{"formula": "methyl-terminated amorphous SiO2 with residual OH (2.8 Si-CH3 and 1.4 OH per nm²), a model of SiOCH", "case": "reaction O-H* + Ru(tmm)(CO)3 → O-Ru(CO)3(tmm·H)* (Ru(tmm)(CO)3 = tricarbonyl(trimethylenemethane)ruthenium), 1.45 nm² cell", "xc": "r2SCAN+rVV10", "remark": "one patch of a glass that a learned potential made; the saddle may be that of another motion; the slab may have a lower form", "Bader charge of the reacting O atom at the transition state [e]": -1.48, "Bader charge of the reacting H atom at the transition state [e]": 0.59, "Bader charge of the reacting Ru atom at the transition state [e]": 0.95, "Bader charge of the reacting C atom at the transition state [e]": -0.17}